First-principles data

* CuOSSr (Pm), uniaxially strained by -1% along [100]: DFT-LDA electronic density of states near the Fermi level (within about 0.2 eV) 0.361 states/eV per atom, energy difference ΔE with respect to the unstrained lattice 0.233 meV/atom, σ_uniaxial (tensile > 0) -0.436 GPa